Q: What does r²SCAN give for substitutional lead on the bismuth site (PbBi) in BiAuPdPt (F-43m, No. 216) (on 1 of 8 sublattice sites)?
A: The a-axis lattice constant is 6.643 Å, the average of the 8 shortest interatomic distances from the doping site is 2.875 Å and the ΔV/V (per-atom volumes) is -0.397 %.